Simulation summary

When SiC (Pa-3) is calculated with mBJ, the calculated excess of the least direct gap over the band gap in mBJ is 0.00 eV.

We ran mBJ on tetragonal ordered In₀.₅Ga₀.₅N (P4̄m2) and found that its calculated excess of the least direct gap over the band gap in mBJ is 0.00 eV.